Computed values

PBE gives an AlGaAsSb(010) slab (Cm) (film 4.2 angstroms in thickness) a mean distance to the nearest neighbour of 2.483 Å, a distance between the film's outermost nuclei of 3.206 Å and a shortest distance between two atoms of 2.416 Å.
PBE predicts that a rhombohedral trinickel disulphide(10-11) slab (film 8.1 angstroms in thickness) has a mean distance to the nearest neighbour of 2.223 Å, a distance between the film's outermost nuclei of 6.161 Å and a shortest distance between two atoms of 2.199 Å.